CsKSe (P42/mmc, #131) | HSE06 | atomic volume: 45.0 Å³/atom
AlSe (Fm-3m, #225) | r²SCAN | D(E) averaged from about 0.2 eV below to about 0.2 eV above EF: 0.427 states/eV per atom | mean Fermi speed: 8.769 10⁵ m/s
SrCuSn3 (I4mm, #107) | r²SCAN | density: 6.507 g cm⁻³ | mean nearest-neighbor separation: 2.807 angstrom | lattice parameter a: 4.878 angstrom | c-axis lattice parameter: 10.88 angstrom | average distance from the Sn site to the atoms in its nearest-neighbour shell: 2.881 angstrom
Sb2SSeTe (P21/m, #11), +3% biaxial strain in the (010) plane | rVV10 | lowest Γ-point phonon frequency excluding acoustic modes (imaginary reported as negative): 36.47 cm^-1
Y2AlInO6 (Cm, #8), -3% biaxial strain in the (100) plane, other dimensions held | N12-SX | calculated band gap: 4.95 eV
Zn3S2Se (R3m, #160), +4.5% biaxial strain in the (0001) plane, other dimensions held | Stillinger-Weber (force field) | strain energy per atom: 46.98 meV per atom | average in-plane stress (tensile positive): 7.520 GPa
CH2N4 (P1, #1), at 2 GPa | HSE06+D3(BJ) | atomic volume: 9.4 Å³/atom
Mo2P3 (P-6m2, #187) | r²SCAN | lattice parameter a: 3.311 angstrom | c-axis lattice parameter: 8.203 angstrom | density: 6.073 g cm⁻³ | mean nearest-neighbor separation: 2.323 angstrom | minimum first-shell coordination distance d_min of Mo: 2.403 angstrom | maximum first-shell bond length around molybdenum: 2.467 angstrom